Q: What does r2SCAN give for Li2Zn3P2H2 [R-3m]?
A: The mean atomic volume is 16.9 Å^3/atom.

Q: What does r2SCAN+rVV10 give for InSiPS2 [P3m1]?
A: The mean atomic volume is 21.6 Å^3/atom.